Simulation summary

- the MnP-type NiSi(010) / about 5 Å of melt-quenched TaN / MnP-type NiSi(010) junction, the lowest in energy of 3 small samples, listed from the bottom up, close-packed rows parallel: DFT (PBEsol) (remark: the same calculation in r2SCAN missed its lab check; a learned potential made the glass; the film has reacted with the leads) W_sep,rigid at the weakest cut 3.63 J m-2, work of separation after relaxation at the weakest rigid cleavage plane 2.68 J m-2, rigid work of separation (between the lower NiSi and the TaN) 3.79 J/m², rigid work of separation (between the TaN and the upper NiSi) 3.63 J/m²
- CsCl-type RuAl(110) / about 10 Å of melt-quenched TaN / CsCl-type RuAl(110) junction, lowest-E of 3 small models, layers in order from the bottom up, parallel close-packed rows: DFT (r2SCAN) (remark: this method missed its lab check; a learned potential made the glass; it has moments that may be an artifact) W_sep,rigid at the weakest cut 4.20 J m-2, work of separation after relaxation at the weakest rigid cleavage plane 4.01 J m-2, rigid work of separation (between the lower RuAl and the TaN) 5.02 J/m², rigid work of separation (between the TaN and the upper RuAl) 4.66 J/m²
- the L12 Al3Sc(111) / about 5 Å of melt-quenched TaN / L12 Al3Sc(111) junction, the lowest in energy of 3 small samples, listed from the bottom up, close-packed rows parallel, the two leads aligned: RPBE (remark: the same calculation in r2SCAN missed its lab check; a learned potential made the glass; the film has reacted with the leads) W_sep,rigid at the weakest cut 2.23 J m-2, rigid work of separation (between the lower Al3Sc and the TaN) 3.57 J/m², rigid work of separation (between the TaN and the upper Al3Sc) 3.75 J/m²
- C11b MoSi2(110) / about 5 Å of melt-quenched TaN / C11b MoSi2(110) junction, lowest-E of 3 small models, layers in order from the bottom up, parallel close-packed rows: RPBE (remark: the same calculation in r2SCAN missed its lab check; a learned potential made the glass) W_sep,rigid at the weakest cut 3.16 J m-2, work of separation after relaxation at the weakest rigid cleavage plane 1.73 J m-2, rigid work of separation (between the lower MoSi2 and the TaN) 3.79 J/m², rigid work of separation (between the TaN and the upper MoSi2) 3.16 J/m²
- melt-quenched TaN interlayer about 20 Å thick between bcc Mo(110) electrodes, lowest-E of 3 small models, layers in order from the bottom up, parallel close-packed rows: RPBE (remark: the same calculation in r2SCAN missed its lab check; a learned potential made the glass) W_sep,rigid at the weakest cut 3.38 J m-2, work of separation after relaxation at the weakest rigid cleavage plane 2.33 J m-2, rigid work of separation between the lower Mo and the TaN 4.45 J m-2, rigid W_sep of the interface between TaN and upper Mo 5.07 J m-2
- CsCl-type NiAl(110) / about 10 Å of melt-quenched Ti3SiN4 / CsCl-type NiAl(110) junction, lowest-E of 3 small models, layers in order from the bottom up, parallel close-packed rows: DFT (r2SCAN) (remark: this method missed its lab check; a learned potential made the glass; it has moments that may be an artifact) W_sep,rigid at the weakest cut 2.62 J m-2, work of separation after relaxation at the weakest rigid cleavage plane 1.98 J m-2, rigid work of separation (between the lower NiAl and the Ti3SiN4) 3.76 J/m², rigid work of separation (between the Ti3SiN4 and the upper NiAl) 2.92 J/m²
- fcc Rh(111) / ~20 Å melt-quenched TaN / fcc Rh(111) junction, lowest-energy structure out of 3 small models, stacking bottom to top, close-packed rows parallel, leads twin-related to each other: DFT (PBEsol) (remark: the same calculation in r2SCAN missed its lab check; a learned potential made the glass) W_sep,rigid at the weakest cut 4.04 J m-2, work of separation after relaxation at the weakest rigid cleavage plane 3.92 J m-2, rigid work of separation between the lower Rh and the TaN 5.96 J m-2, rigid W_sep of the interface between TaN and upper Rh 5.96 J m-2
- fcc Cu(111) / ~10 Å melt-quenched Ta2ON / fcc Cu(111) junction, lowest-energy structure out of 3 small models, stacking bottom to top, close-packed rows parallel, leads twin-related to each other: DFT (PBEsol) (remark: the same calculation in r2SCAN missed its lab check; a learned potential made the glass) W_sep,rigid at the weakest cut 3.04 J m-2, work of separation after relaxation at the weakest rigid cleavage plane 2.86 J m-2, rigid work of separation between the lower Cu and the Ta2ON 3.57 J m-2, rigid W_sep of the interface between Ta2ON and upper Cu 4.50 J m-2